Simulation summary

monoclinic hafnium oxide, chromium substituting for hafnium, charge +1, spin 1/2, about C1 symmetry, nucleus: Hf with 7 O at 2.05 to 2.28 Å, 3.32 Å from the atom with the most spin by HSE (remark: hardly checked against measurements for such a metal; the isotropic part lacks core polarization) => ¹⁷⁷Hf HFC principal value Aii (lowest in magnitude) 11.9 MHz, ¹⁷⁷Hf principal hyperfine coupling constant (middle by magnitude) 12.2 MHz, principal component of A(¹⁷⁷Hf) with the largest absolute value 14.6 MHz
(303̄4) twin boundary of WC-structured TaN by GGA-PBEsol (remark: not checked against measurements; a lower structure may exist; the cut leaves faces that lie above the crystal's plain ones) => ideal work of separation 4.93 J/m2